Simulation summary

With DD-PBE0 on HSE06 geometries, we obtain for Ca on Al's site in wurtzite AlN (P63mc) (charge +1, spin 1, about Cs symmetry, nucleus: Al with 4 N at 1.85 to 1.94 Å, 1.94 Å from the atom with the most spin, mean of 2 alike) (remark: the isotropic part lacks core polarization) an isotropic hyperfine parameter a for ²⁷Al of -11.1 MHz and a ²⁷Al anisotropic hyperfine constant b (A∥ = a + 2b) of 0.48 MHz.
With HSE, we obtain for a nearest-neighbor La_Al–La_Al pair in alpha-Al2O3 (charge -1, spin 1/2, about C1 symmetry, nucleus: Al with 6 O at 1.79 to 2.08 Å, 2.98 Å from the atom with the most spin) (remark: the isotropic part lacks core polarization) an isotropic hyperfine parameter a for ²⁷Al of 23.4 MHz and a ²⁷Al anisotropic hyperfine constant b (A∥ = a + 2b) of 3.45 MHz.
With DD-PBE0 on HSE06 geometries, we obtain for the Al_Y defect in cubic Y2O3 (charge +1, spin 1/2, on the Y site with 6 O at a mean 2.28 Å, about C1 symmetry, nucleus: Al with 4 O at 1.82 to 1.88 Å, part of the defect, 2.89 Å from the atom with the most spin) (remark: the isotropic part lacks core polarization) an isotropic hyperfine parameter a for ²⁷Al of -4.77 MHz and a ²⁷Al anisotropic hyperfine constant b (A∥ = a + 2b) of 0.40 MHz.